Simulation summary

Br₂LiO₄Sb₃ (space group Amm2, orthorhombic) by HSE06 -> theoretical VBM–CBM gap 2.4 eV
C₆HfSi₂Ti₃ (space group P3m1, trigonal), +1.5% biaxial strain in (0001), no Poisson relaxation by r2SCAN -> ⟨d_NN⟩ 1.989 Å, shortest bond length from Hf to its first coordination sphere 2.108 Å, longest Hf bond length in the first coordination shell 2.220 Å
GaLa₂Zn (space group P4/mmm, tetragonal) by PET-OMat-S (machine-learned potential) -> lowest zone-center optical phonon frequency (negative if imaginary) 73.21 1/cm
CdMg₂O₄Zn (space group I4̄, tetragonal) by vdW-DF-C09 -> formation energy per atom -2.1 eV per atom
Mg₂S₃Sr (space group P3̄m1, trigonal) by PBEsol -> harmonic mean of the directional hole effective masses 0.470 m_e, shear modulus (VRH average) 41.19 GPa, Hill Young's modulus E_H 102.7 GPa, elastic constant C11 116.7 GPa, elastic constant C12 42.28 GPa
HfS₆Se₂Sn₃ (space group R3̄m, rhombohedral) by r2SCAN -> average volume per atom 25 Å³ per atom
CdMg₄S₂Se₃ (space group R3m, rhombohedral) by PBEsol -> lowest zone-center optical phonon frequency (negative if imaginary) 31.80 1/cm
AlGa3TeSe2S (space group Pm) by HISS+SOC -> theoretical VBM–CBM gap 1.8 eV